Calculated properties

β-SnS [Cmcm], interstitial Ga; a hydrogen-like model (on r2SCAN+rVV10's band mass) (remark: a hydrogen-like estimate); defect's donor level, below the conduction-band bottom: 0.00 eV
Sc₃IrO₆ [R3̄], Ptᵢ defect; r2SCAN, against HSE06's band edges; defect's donor level, below the conduction-band bottom: 3.02 eV; defect's acceptor level, above the valence-band top: 1.62 eV; defect's deepest level, from the nearer band edge: 1.87 eV
Ag₂CdSnTe₄ [I4̄2m], Pᵢ defect; a hydrogen-like model (on r2SCAN's band mass) (remark: a hydrogen-like estimate); defect's donor level, below the conduction-band bottom: 0.01 eV; defect's deepest level, from the nearer band edge: 0.01 eV
Cu2CdGeSe2S2 [C2], As on S's site; r2SCAN, against HSE06's band edges; defect's donor level, below the conduction-band bottom: 0.65 eV; defect's acceptor level, above the valence-band top: 0.54 eV; defect's deepest level, from the nearer band edge: 0.54 eV
GeSiO₄ [P3₁21], Mgᵢ defect; r2SCAN, against HSE06's band edges; defect's donor level, below the conduction-band bottom: 2.70 eV; defect's deepest level, from the nearer band edge: 2.70 eV
CdZn₃Se₄ [P4̄3m], Niᵢ defect; r2SCAN, against HSE06's band edges; defect's donor level, below the conduction-band bottom: 0.72 eV; defect's deepest level, from the nearer band edge: 0.72 eV
SrZn₂O₃ [Immm], Hᵢ defect; r2SCAN, against HSE06's band edges; defect's donor level, below the conduction-band bottom: 0.18 eV; defect's deepest level, from the nearer band edge: 0.18 eV; defect's acceptor level, above the valence-band top: 2.81 eV; formation energy of interstitial H⁺ at the valence-band top, from H2 gas: -1.16 eV
In₄GeSe₄ [Pa3̄], Cuᵢ defect; a hydrogen-like model (on r2SCAN's band mass) (remark: a hydrogen-like estimate); defect's donor level, below the conduction-band bottom: 0.01 eV; defect's deepest level, from the nearer band edge: 0.01 eV